compound, case, functional, remark, result
MoOCl3–Cl bond-breaking step MoOCl4* → MoOCl3* + Cl* on Si-terminated Mo3Si(110) with 3.0 N(CH3)2 nm⁻² preadsorbed, in-plane cell area 1.35 nm², rev-vdW-DF2, "the layer rearranges into a higher form than its reference, and a lower one may exist", "TS Mo···Cl distance (bond cleavage) 3.16 Å; ν‡ (magnitude of the imaginary frequency, fixed slab) 51 cm^-1; Bader charge on the adsorbate in the transition state (net) -2.52 e; ZPE correction to Ea,fwd -0.01 eV"
the reaction MoOCl4* + H* → MoOCl3* + HCl* on Mo/Si-terminated tetragonal MoSi2(110), -, rev-vdW-DF2, -, "TS Mo···Cl distance (bond cleavage) 4.45 Å; forming Cl-H bond distance at the TS 1.50 Å; ν‡ (magnitude of the imaginary frequency, fixed slab) 413 cm^-1; Bader charge on the adsorbate in the transition state (net) -1.33 e; ZPE correction to Ea,fwd -0.05 eV"